{"compound": "Ru(C6H6)(chd) adsorbed on Ru(0001)", "system": "chd: 1,3-cyclohexadiene", "method": "rev-vdW-DF2", "shortest bond from adsorbate C to surface Ru [Å]": 2.23, "longest Ru-C bond length within the adsorbate [Å]": 2.32, "longest C-C bond length within the adsorbate [Å]": 1.54}